Computed values

MACE-MPA-0 (machine-learned potential) predicts that LaPbAlNbO6 (space group P4/nmm) has a highest zone-centre vibration of the computed cell of 762.3 cm⁻¹ and an energy relative to the F-43m order of -9.560 meV/atom.

SevenNet-0+D3(BJ) (machine-learned potential) predicts that tetragonal Pb₂ZrGeO₆ (space group I4mm, No. 107) (Amm2 order with 100% unlike pairs) has a highest zone-centre vibration of the computed cell of 776.8 cm⁻¹ and an energy relative to the Pmm2 order of -19.85 meV/atom.

r²SCAN gives cubic elemental antimony (space group Pm3̄m, No. 221) a highest zone-centre vibration of the computed cell of 85.79 cm⁻¹.

PET-OMAD-S (machine-learned potential) gives orthorhombic ordered TlGaSe₀.₅Te₁.₅ (space group Pma2, No. 28) a highest zone-centre vibration of the computed cell of 239.2 cm⁻¹ and an energy relative to the Fmm2 order of 0.840 meV/atom.